First-principles data

HSE06 run on O vacancy near the amorphous Y2O3/amorphous SiO2 interface, 1.7 Å into the amorphous Y2O3 from interface 1, at a site bonded to 4 Y (remark: one site in one model) finished: integrated spin density in charge state +2 = 0.00 Bohr magnetons, shortest Y-Y distance across the vacancy in charge state +2 = 3.79 Å
HSE06 run on H-decorated V_O near the interface between the (100) face of orthorhombic Hf0.5Zr0.5O2 and amorphous SiO2, 0.6 Å into the amorphous SiO2 from interface 1 (remark: one site in one model; the passivant doesn't stay bonded at the defect) finished: integrated spin density in charge state +3 = 0.00 Bohr magnetons, shortest bond length of the H atom, to O, charge state +3 = 0.969 Å, IAO charge on the hydrogen atom (q = +3) = 0.43 e
HSE06 run on a Si dangling bond (backed by two N and one O) with added O near the interface of Si4O5N2 on Si(001), 4.1 Å into the amorphous Si4O5N2 from interface 1 (remark: one site in one model; the passivant also bonds to other atoms; its rebonding leaves an atom further out short of a bond) finished: integrated spin density in charge state 0 = 1 Bohr magnetons, shortest bond length of the O atom, to Si, charge state 0 = 1.646 Å, IAO charge on the oxygen atom (q = 0) = -0.92 e, largest atomic Hirshfeld spin population, on Si, charge state 0 = 0.55 Bohr magnetons
HSE06 run on interstitial O near the interface of SiO2 on the polar faces of Al0.25Ga0.75N, 0.5 Å into the amorphous SiO2 from interface 2, the N face, (000-1), of Al0.25Ga0.75N against SiO2, bonded to 1 Ga + 1 Si at charge +2, bonded to 1 Ga + 1 Si at charge -2 (remark: one site in one model; the defect moves or rebonds away from this site) finished: integrated spin density in charge state 0 = 0.00 Bohr magnetons, shortest bond length of the O atom, to Si, charge state 0 = 1.578 Å, IAO charge on the oxygen atom (q = 0) = -0.85 e